| Formula | System | Theory | Remark | Result |
|---|---|---|---|---|
| monoclinic HfO2 | titanium at the hafnium position adjacent to a missing oxygen atom, on the O site with 3 Hf neighbours at a mean 2.08 Å, net spin 1 μB at charge +1 and 2 μB at charge 0 | DD-r²SCAN | a real capture probably passes through an excited state; such barriers missed their lab check, and real ones can be far lower | classical barrier to electron trapping by the defect in charge state +1, from configuration-coordinate curves 0.23 eV; Marcus activation energy for electron capture by the defect in charge state +1 0.18 eV |
| wurtzite GaN | iron at the gallium position adjacent to a nitrogen interstitial, net spin 4 μB at charge +2 and 3 μB at charge +1 | r2SCAN | the spin is unsure; may be a broken-symmetry spin state; one charge would lose its carrier to a band; such barriers missed their lab check, and real ones can be far lower | classical hole capture barrier at charge +1 from the configuration coordinate diagram 0.32 eV |
| diamond cubic Si | silicon interstitial, net spin 1 μB at charge +1 and 0 μB at charge 0, in a metastable form at charge 0 | HISS | one charge is never the lowest (negative U); one vibration describes it poorly; from an extrapolated curve; such barriers missed their lab check, and real ones can be far lower | classical barrier to electron trapping by the defect in charge state +1, from configuration-coordinate curves 0.18 eV; classical hole capture barrier at charge 0 from the configuration coordinate diagram 0.14 eV |